Crystal & Symmetry & Theory & Result \\
\hline
GaPd$_9$Ta$_2$ & P4/mmm, No. 123 & r²SCAN & unscreened free-carrier plasma energy ħω_p 2.54 eV; minimum Drude plasma frequency over polarization directions 2.03 eV; lowest plasmon energy 21.18 eV; solar energy absorption of an opaque layer 41 %; daylight transmittance of a 10 nm film 10 %; spectral width of the hyperbolic regime 0.00 eV \\
Pt$_2$SrSb$_2$ & P4/nmm, No. 129 & r²SCAN & CIELAB lightness 76; CIE 1976 a* coordinate -3; color parameter b* 13; CIELAB chroma 14 \\
Mn$_3$Y$_2$Si$_5$ & Cm, No. 8 & r²SCAN & calculated energy gap 0.00 eV \\
Tl2ZnSiTe4 & I-42m & r2SCAN+rVV10 & density of states effective mass for electrons 0.61 mₑ; CB effective density of states at 300 K 1.2e+19 per cm³; energy difference between the first and second conduction bands 0.79 eV; effective mass of a hole (m*$_h$) 0.54 mₑ; effective hole mass for density of states calculations 1.1 mₑ; effective density of states for holes at T = 300 K 3e+19 per cm³ \\
GaCu$_2$S$_3$ & Cc, No. 9 & HSE06 & calculated energy gap 0.00 eV \\
Al(C$_4$O$_4$)(OH)·3H$_2$O & P-1, No. 2 & r2SCAN+rVV10 & shear modulus 12.8 GPa; elastic modulus (E) 33.9 GPa; Poisson ratio 0.33; ρ$_{calc}$ 1.93 g/cc; bulk modulus (K) 21.8 GPa; universal elastic anisotropy index 5.1 \\
InScTeO$_6$ & P-31c, No. 163 & r²SCAN & hole effective mass in the ab plane 9.8 mₑ; hole effective mass along [001] 3.0 mₑ \\
Al$_3$Cu$_7$Y$_2$ & P2/m, No. 10 & r²SCAN & Cu–Al nearest-neighbor distance 2.48 Å; minimum Cu–Cu interatomic distance 2.51 Å; Y–Cu nearest-neighbor distance 2.90 Å \\
vanadium(IV) oxyfluoride & P1, No. 1 & HSE06 & max. abs. magnetic moment per V atom (within atomic spheres) 1.44 Bohr magnetons; max. abs. magnetic moment per O atom (within atomic spheres) 0.16 Bohr magnetons \\
In$_5$Cu$_2$Sr & Immm, No. 71 & r²SCAN & Cu 3d PDOS per atom integrated over occupied states 9.7; DOS-weighted average of E − E$_F$ over occupied Cu 3d states -3.47 eV; In 5s PDOS per atom integrated over occupied states 1.2; DOS-weighted average of E − E$_F$ over occupied In 5s states -5.66 eV; In 5p PDOS per atom integrated over occupied states 2.3; DOS-weighted average of E − E$_F$ over occupied In 5p states -3.33 eV \\
Ga$_2$In$_4$Ca & P4/nbm, No. 125 & r²SCAN & density of states at the Fermi energy 0.29 per eV per atom \\
RuFe$_4$Ta$_5$ & P4/mmm, No. 123 & r²SCAN & atomic volume 14.7 Å³ per atom \\